DFT results

strained cells' levels (r2SCAN, without spin-orbit coupling) run on NaAlSb4 (Pnma), temperature: 600, bands: hse06, carriers: electrons, doping: 19 finished: electron DP constant = 3.1 eV
strained cells' levels (r2SCAN, without spin-orbit coupling) run on vanadium pentoxide (P4/n), temperature: 900, bands: hse06, carriers: electrons, doping: 19 finished: electron DP constant = 1.9 eV
strained cells' levels (r2SCAN, without spin-orbit coupling) run on Tl2CdSiTe4 (I-42m), temperature: 600, bands: hse06, carriers: electrons, doping: 19 finished: electron DP constant = 3.0 eV
strained cells' levels (r2SCAN, without spin-orbit coupling) run on Zr3Pt3Sb4 (I-43d) finished: electron DP constant = 0.4 eV
strained cells' levels (r2SCAN, without spin-orbit coupling) run on KSnSb (P6_3mc), temperature: 300, bands: hse06, carriers: electrons, doping: 19 finished: electron DP constant = 2.1 eV
strained cells' levels (r2SCAN, without spin-orbit coupling) run on CuAuO2 (P2_1/c), temperature: 600, bands: hse06, carriers: electrons, doping: 19 finished: electron DP constant = 3.3 eV
strained cells' levels (r2SCAN, without spin-orbit coupling) run on GaAlSb2 (P-4m2), temperature: 300, bands: hse06, carriers: electrons, doping: 19 finished: electron DP constant = 5.2 eV
strained cells' levels (r2SCAN, without spin-orbit coupling) run on Cu3AsS3 (R3c), temperature: 600, bands: hse06, carriers: electrons, doping: 19 finished: electron DP constant = 1.2 eV
strained cells' levels (r2SCAN, without spin-orbit coupling) run on ordered ZnSb0.5As0.5 (P2_12_12_1), temperature: 600, bands: hse06, carriers: electrons, doping: 19 finished: electron DP constant = 2.2 eV
strained cells' levels (r2SCAN, without spin-orbit coupling) run on Zr2Ni2InBi (I-42d), temperature: 900, bands: hse06, carriers: electrons, doping: 19 finished: electron DP constant = 0.6 eV
strained cells' levels (r2SCAN, without spin-orbit coupling) run on aluminum monotelluride (P6_3/mmc), temperature: 300, bands: hse06, carriers: electrons, doping: 19 finished: electron DP constant = 3.1 eV
strained cells' levels (r2SCAN, without spin-orbit coupling) run on CsSn3BiSb2 (Pnma), temperature: 900, bands: hse06, carriers: electrons, doping: 19 finished: electron DP constant = 1.9 eV
strained cells' levels (r2SCAN, without spin-orbit coupling) run on ordered Co2Sn1.5Ge1.5Te3 (R-3), temperature: 300, bands: hse06, carriers: electrons, doping: 19 finished: electron DP constant = 2.2 eV
strained cells' levels (r2SCAN, without spin-orbit coupling) run on Cu2ZnSiTeS3 (Cm) finished: electron DP constant = 5.3 eV
strained cells' levels (r2SCAN, without spin-orbit coupling) run on Sr3LaBi3 (R3c), temperature: 600, bands: hse06, carriers: electrons, doping: 19 finished: electron DP constant = 2.4 eV
strained cells' levels (r2SCAN, without spin-orbit coupling) run on LiSrBi (Pnma), temperature: 600, bands: hse06, carriers: electrons, doping: 19 finished: electron DP constant = 2.2 eV